Simulation summary

crystal; space group; case; method; relative volume change [%]
CrCo4Ga3; P4/mmm; P = 4 GPa; PBEsol; -1.815
Ti8Ir; I4/mmm; P = 4 GPa; r²SCAN; -2.819
C12H36Br2P4Tc; I-42m; P = 2 GPa; rVV10; -9.841
Li2BeSnSe4; I-4; P = 1.5 GPa; HSE06; -3.483
SrAu2Ga2; P4/nmm; P = 4 GPa; r²SCAN; -4.525
Ru6PtNi2; P-3m1; P = 3 GPa; r²SCAN; -1.016
rhombohedral AgBiSe2; R-3m; at 6 GPa; HSE06; -8.086
YPd5Al2; I4/mmm; P = 15 GPa; r²SCAN; -7.879
Sr3PbSn2O9; P-3m1; P = 8 GPa; HSE06; -4.526
LaMnSbO6; P312; P = 3 GPa; PBEsol; -1.948
La2Pd2Tl; P4/mbm; P = 1.5 GPa; r²SCAN; -1.911
arsenic trichloride; R-3; P = 8 GPa; HSE06+D3; -38.04
VRh8; I4/mmm; at 6 GPa; r²SCAN; -2.043
Sn2GeS6; R-3; P = 4 GPa; r2SCAN+rVV10; -8.920
Y3AlTe6; R-3; at 2 GPa; HSE06; -5.159
mitrofanovite Pt3Te4; -; P = 0.5 GPa; r²SCAN; -1.174
MgCdZnSe3; P6_3mc; P = 6 GPa; HSE06; -8.901
V4IrNi3; R-3m; P = 4.5 GPa; PBEsol; -1.852
BaSrCo4P8; P4/mmm; P = 6 GPa; r²SCAN; -4.460
Ba2Pt3CuSn4; P-4m2; at 0.5 GPa; r²SCAN; -0.587
Cr5Ga2C3; R-3m; at 12 GPa; r²SCAN; -4.852
La4Ti3O12; R-3; at 6 GPa; HSE06; -3.401
Cs3TaSe4; I-42m; at 1.5 GPa; HSE06; -9.073
MnCo2Ga3; P4/mmm; P = 8 GPa; PBEsol; -4.045